At the DFT-r2SCAN level, CaAlBiO in P63mc (remark: without LO-TO splitting) shows a highest-frequency Γ mode without LO–TO splitting of 780 cm⁻¹. At the DFT-HSE06 level, Pb6S5 in #12 (remark: without LO-TO splitting) shows a highest-frequency Γ mode without LO–TO splitting of 228 cm⁻¹. According to DFT-r2SCAN, ordered Sn0.5Ge0.5O2 in #113 (remark: without LO-TO splitting) has a highest-frequency Γ mode without LO–TO splitting of 815 cm⁻¹. According to DFT-r2SCAN, InGaBAlP4 in Pm (remark: without LO-TO splitting) has a highest-frequency Γ mode without LO–TO splitting of 623 cm⁻¹. At the DFT-r2SCAN level, PtRh3 in #221 (remark: without LO-TO splitting) shows a highest-frequency Γ mode without LO–TO splitting of 227 cm⁻¹. According to HISS, BiIrTi6 in #200 (remark: without LO-TO splitting) has a highest-frequency Γ mode without LO–TO splitting of 362 cm⁻¹. According to PET-OMat-S (machine-learned potential), AgSi2Y3Zn3 in #189 (remark: without LO-TO splitting) has a highest-frequency Γ mode without LO–TO splitting of 285 cm⁻¹. According to HSE03+SOC, NBT (NaBiTi2O6) in #146 (remark: without LO-TO splitting) has a highest-frequency Γ mode without LO–TO splitting of 839 cm⁻¹.